Calculated properties

| Crystal | Space group | Theory | Remark | Result |
|---|---|---|---|---|
| Li2ZnSiO4 | Pmn21 | r²SCAN | without LO-TO splitting | ω_max(Γ) 926 cm⁻¹ |
| Zr6NiTe2 | P-62m | phonons alone in PBEsol, at 300 K | - | electron mean free path at room temperature 5.7 nm |
| CsMnSb | P4/nmm | r2SCAN+rVV10 | - | mean atomic volume 33.2 Å3/atom |
| Rb2Li4Zn2Te7 | C2/m | r2SCAN+rVV10 | - | mean atomic volume 30.0 Å3/atom |